Within r2SCAN+rVV10, polar orthorhombic (Pca21) HfO2 with Be on 3.12% of the cation sites and compensating vacancies on 1.56% of the O sites ((001) film at +2% biaxial strain, one quasi-random Hf31BeO63 cell, uniform polarization reversal with oxygen crossing the cation planes, through Pbcm) is found to have a mean anion travel with respect to the cation sublattice of 0.746 Å and a path-averaged effective charge of an anion of -2.10 e.
P21/c ZrO2 with 12.5% Al on the cation sublattice, 3.12% compensating vacancies on the O sublattice and sequential dopant filling of adjacent (010) cation planes (indexed in the polar cell) (σ = 0, Zr28Al4O62 supercell) was studied in r2SCAN+rVV10 (remark: the monoclinic phase is strongly distorted), where its average Bader charge of Al equals 2.58 e.
Within rev-vdW-DF2, substitutional Sc at a lattice site 0.7 Å below the stepped Mo(321) surface is found to have a Sc height above the topmost atoms of the clean surface of -0.35 Å, an off-centre displacement of the scandium atom of 0.40 Å, a distance between Sc and the closest Mo atom of 2.81 Å, a Bader effective charge of Sc of 1.20 e and a largest shift in a host atom's position of 0.18 Å.
the first transition state in the aqueous cleavage of the Si-O bond of Si(OSiH3)3-OH (a cluster model of SiO2) by water (helped by acetic acid) (3 further explicit waters, etchant at 1 mol/L, associative path; at this point: Si-O forms) was studied in B3LYP-D4/C-PCM, where its Si–O(leaving group) distance equals 1.662 Å, its magnitude of the unstable-mode frequency equals 91 cm^-1, its d(Si–O) of the forming bond equals 2.251 Å and its angle between the incoming and leaving groups at the reaction center equals 81 degrees.
Within r²SCAN, the (Ga_Al–Va_N) defect complex in wurtzite AlN (total spin moment of 1 μB in the +2 charge state and 0 μB in the +1 charge state) (remark: this method missed its lab check) is found to have a transition level ε(+1/+2) measured from the VBM of 0.31 eV and a transition level ε(+1/+2) measured down from the CBM of 4.59 eV.
A C atom (in C6H17HfN2O; bonded to 3 H and N; one of 2 alike) of the adsorbed product of the step O-Hf(NEtMe)3* + H2O → O-Hf(NEtMe)2(OH)* + HNEtMe (earlier: Hf(NEtMe)4 binds at O-H and loses NEtMe as HNEtMe) on hydroxylated (001) surface of monoclinic ZrO2 with 7.5 bridging OH groups per nm² (adsorbate coverage of 0.93 per nm²) was studied in r2SCAN on r2SCAN+rVV10 geometries (remark: the product may have lower forms), where its ground-state partial charge on C from Bader analysis equals 0.36 e, its Bader charge of C with the core hole (hole charge included) equals -0.77 e, its Bader electron gain ΔN of the adsorbate in response to core ionization (overestimates the transferred charge) equals 0.13 and its highest minus lowest initial-state C 1s core-level shift (CLS) among like atoms equals 0.24 eV.
Within RPBE, tin on the Al sublattice at the Σ3 (111)[1-10] symmetric tilt grain boundary in NiAl with the CsCl structure (GB solute coverage = 1.76 atoms nm⁻²) (remark: not checked against measurements) is found to have a segregation energy relative to the equivalent site in bulk NiAl (negative if bound), most stable site of -0.82 eV.
The recoil ejection of H from the surface of aminated monoclinic HfO2(001), with 3.8 bridging NH2 and 3.8 bridging OH per nm² (kick along the outward normal to the H atom, which has 1 H-N bond to the surface and is outermost, 1.06 nm² cell at 0 K, one trajectory after a recoil of 5.673 eV) was studied in r2SCAN molecular dynamics, where its ΔPE at 1.75 fs equals 1.97 eV, its ΔPE at 4.16 fs equals 4.01 eV, its ΔPE at 7.81 fs equals 4.81 eV, its ΔPE at 13.73 fs equals 5.09 eV, its ΔPE at 20.73 fs equals 4.96 eV and its ΔPE at 28.01 fs equals 4.87 eV.